Calculations on HfZrSSe3 in P3m1 (-0.75% biaxial strain in the (0001) plane) with r²SCAN yield a calculated E_g (direct) of 1.192 eV.